{"formula": "MgIn2GeN4", "sg": "I-42m", "xc": "PET-OMat-S (machine-learned potential)", "wavenumber of the lowest-lying optical phonon at the Brillouin zone centre (negative if imaginary) [cm-1]": 133.1}
{"formula": "orthorhombic YNiMn", "sg": "Pmma", "xc": "PBEsol", "wavenumber of the lowest-lying optical phonon at the Brillouin zone centre (negative if imaginary) [cm-1]": 98.03}